Simulation summary

1. the gas-phase dissociative electron attachment e⁻ + ZnCpEt → ZnEt + Cp⁻: r2SCAN-D4//ωB97X-D3(BJ) (remark: not checked against measurements) minimum energy thermochemically required for the reaction at 0 K 1.19 eV
2. gas-phase dissociative electron attachment e⁻ + S(OH)(OEt) → S(OH)⁻ + OEt: CCSD(T)//ωB97X-D3(BJ) (remark: not checked against measurements; a structure keeps a stray imaginary mode) minimum energy thermochemically required for the reaction at 0 K 1.17 eV
3. gas-phase dissociative electron attachment e⁻ + ZnEt(NHtBu) → Zn(NHtBu)⁻ + C2H5: ωB97M-V//ωB97X-D3(BJ) (remark: not checked against measurements) minimum energy thermochemically required for the reaction at 0 K 1.71 eV
4. gas-phase dissociative electron attachment e⁻ + Ru(allyl)Br(CO) → Ru(allyl)(CO) + Br⁻: ωB97M-V//ωB97X-D3(BJ) (remark: not checked against measurements) minimum energy thermochemically required for the reaction at 0 K 0.06 eV
5. O-atom loss on electron ionization of gaseous WOBr4 (products: WBr4⁺ + O + 2 e⁻): PBE0-D3(BJ)//ωB97X-D3(BJ) (remark: not checked against measurements) minimum energy thermochemically required for the reaction at 0 K 13.53 eV
6. gas-phase dissociative electron attachment e⁻ + SiMe2(OSiMe3)2 → (CH3)3SiOSi(CH3)2OSi(CH2)(CH3)2⁻ + H, parent molecule: octamethyltrisiloxane: r2SCAN-D4//ωB97X-D3(BJ) (remark: not checked against measurements) minimum energy thermochemically required for the reaction at 0 K 2.90 eV
7. the gas-phase ion-pair formation e⁻ + IrF(CO)3 → Ir(CO)3⁺ + F⁻ + e⁻: B2GP-PLYP-D3(BJ)//ωB97X-D3(BJ) (remark: not checked against measurements) minimum energy thermochemically required for the reaction at 0 K 9.03 eV
8. the gas-phase dissociative ionization e⁻ + FeF(CO) → FeF + CO⁺ + 2 e⁻: ωB97M-V//ωB97X-D3(BJ) (remark: not checked against measurements; a ground state's spin is unsure) minimum energy thermochemically required for the reaction at 0 K 15.43 eV
9. gas-phase dissociative electron attachment e⁻ + SnMeBr3 → SnBr3⁻ + CH3: r2SCAN-D4//ωB97X-D3(BJ) (remark: not checked against measurements) minimum energy thermochemically required for the reaction at 0 K -1.43 eV
10. electron-impact dissociative attachment of FSO3H gas forming HOSFO and O⁻, parent molecule: fluorosulfonic acid: PBE0-D3(BJ)//ωB97X-D3(BJ) (remark: not checked against measurements) minimum energy thermochemically required for the reaction at 0 K 2.96 eV
11. gas-phase dissociative ionization e⁻ + SbH2(vinyl) → SbH(vinyl) + H⁺ + 2 e⁻: PBE0-D3(BJ)//ωB97X-D3(BJ) (remark: not checked against measurements) minimum energy thermochemically required for the reaction at 0 K 16.26 eV
12. gas-phase dissociative ionization e⁻ + GeMe3(acac) → GeMe2(acac) + CH3⁺ + 2 e⁻, acac: acetylacetonato: r2SCAN-D4//ωB97X-D3(BJ) (remark: not checked against measurements) minimum energy thermochemically required for the reaction at 0 K 12.30 eV
13. gas-phase dissociative electron attachment e⁻ + RuCp(CO)2 → Ru(CO)2⁻ + Cp: B2GP-PLYP-D3(BJ)//ωB97X-D3(BJ) (remark: not checked against measurements) minimum energy thermochemically required for the reaction at 0 K 2.79 eV
14. gas-phase dissociative ionization e⁻ + BiPh → Bi⁺ + Ph + 2 e⁻: B2GP-PLYP-D3(BJ)//ωB97X-D3(BJ) (remark: not checked against measurements; an atom's spin-orbit lowering may be too small) minimum energy thermochemically required for the reaction at 0 K 9.58 eV
15. gas-phase dissociative ionization e⁻ + PH2(iPr) → PH(iPr) + H⁺ + 2 e⁻: r2SCAN-D4//ωB97X-D3(BJ) (remark: not checked against measurements) minimum energy thermochemically required for the reaction at 0 K 16.90 eV
16. gas-phase ion-pair formation e⁻ + AlH2Me → AlHMe⁺ + H⁻ + e⁻: r2SCAN-D4//ωB97X-D3(BJ) (remark: not checked against measurements) minimum energy thermochemically required for the reaction at 0 K 9.49 eV
17. the gas-phase ion-pair formation e⁻ + RuF3(OH) → RuF3⁺ + OH⁻ + e⁻: CCSD(T)//ωB97X-D3(BJ) (remark: not checked against measurements; a ground state's spin is unsure) minimum energy thermochemically required for the reaction at 0 K 11.71 eV
18. the gas-phase dissociative ionization e⁻ + Ga(allyl)Me → Ga(allyl)⁺ + CH3 + 2 e⁻: r2SCAN-D4//ωB97X-D3(BJ) (remark: not checked against measurements) minimum energy thermochemically required for the reaction at 0 K 8.41 eV
19. electron-impact dissociative attachment of SbOBr2 gas forming SbOBr and Br⁻: r2SCAN-D4//ωB97X-D3(BJ) (remark: not checked against measurements) minimum energy thermochemically required for the reaction at 0 K -1.94 eV
20. electron-impact dissociative attachment of CHFBr gas forming CHF and Br⁻: PBE0-D3(BJ)//ωB97X-D3(BJ) (remark: not checked against measurements) minimum energy thermochemically required for the reaction at 0 K -0.15 eV
21. gas-phase ion-pair formation e⁻ + Me2NNH2 → NMe2⁺ + NH2⁻ + e⁻, parent molecule: 1,1-dimethylhydrazine: r2SCAN-D4//ωB97X-D3(BJ) (remark: not checked against measurements; a ground state's spin is unsure; the ion is taken intact, though it has a lower isomer) minimum energy thermochemically required for the reaction at 0 K 10.32 eV
22. gas-phase dissociative ionization e⁻ + GeHEt2 → GeEt2⁺ + H + 2 e⁻: B2GP-PLYP-D3(BJ)//ωB97X-D3(BJ) (remark: not checked against measurements) minimum energy thermochemically required for the reaction at 0 K 9.81 eV
23. gas-phase dissociative ionization e⁻ + BuPO3H2 → CH3CHCH2CH2P(O)(OH)2⁺ (rearranged) + H + 2 e⁻, parent molecule: butylphosphonic acid: ωB97M-V//ωB97X-D3(BJ) (remark: not checked against measurements) minimum energy thermochemically required for the reaction at 0 K 9.69 eV
24. gas-phase ion-pair formation e⁻ + ZnEtPh → ZnEt⁺ + Ph⁻ + e⁻: PBE0-D3(BJ)//ωB97X-D3(BJ) (remark: not checked against measurements) minimum energy thermochemically required for the reaction at 0 K 9.40 eV